Calculated properties

formula, symmetry, system, method, result
CeNaO2, I41/amd, -, r²SCAN, average volume per atom 15.7 Å^3/atom
Fe8CH, Immm, -, r²SCAN, density 7.44 g/cc; signed distance to the hull of all other phases (positive above) 91 meV per atom; cohesive energy (E_coh) 4.67 eV/atom; N(EF) 0.35 per eV per atom
Ga8Ir3Np3, C2/m, -, r²SCAN, average volume per atom 18.2 Å^3/atom
EuIn4, C2/m, -, GGA-PBE, largest atomic magnetic moment 6.87 Bohr magnetons; spontaneous magnetization 0.58 T; abs((N_↑ − N_↓)/(N_↑ + N_↓)) at EF 15 %; energy of the lowest non-ferromagnetic order relative to the ferromagnetic state 0.0 meV per magnetic atom
Cs3FeO3, P-62m, -, r²SCAN, enthalpy of formation -1.42 eV/atom
Be3HfNi2, Cmmm, non-spin-polarized, r²SCAN, density 8.25 g/cc; cohesive energy (E_coh) 4.92 eV/atom; N(EF) 0.51 per eV per atom
MgSSeZn, P3m1, -, the RPA on the volume (on PBEsol's orbitals), RPA equilibrium volume 22.76 Å^3/atom
FeO12Re3, I4132, -, r2SCAN+U, calculated smallest direct gap 2.87 eV
Tl2PtS2, Pbam, -, r2SCAN+rVV10, signed distance to the hull of all other phases (positive above) 21 meV per atom
Mo5Ta4, P-3m1, -, r²SCAN, elastic shear modulus 98 GPa; E 259 GPa
BrCoCs3O3, P-1, -, r2SCAN+U, enthalpy of formation -1.54 eV/atom
AuF4Li, P-42c, -, HSE06, calculated electronic band gap 3.90 eV
BrIN2Ti2, Pmm2, -, r²SCAN, enthalpy of formation -1.48 eV/atom
Ti5SiBi2, I4/mcm, -, r²SCAN, density 7.83 g/cc; signed distance to the hull of all other phases (positive above) 22 meV per atom; cohesive energy (E_coh) 4.52 eV/atom; N(EF) 0.81 per eV per atom
Li2Pt, P6/mmm, -, r²SCAN, enthalpy of formation -0.56 eV/atom
CeRu2B2C, I4/mmm, (110) surface, r²SCAN, surface energy γ 1.72 J/m2